* Si: silicon with 3 O added, structure 5a0424: PBEsol energy change from the start -0.51 eV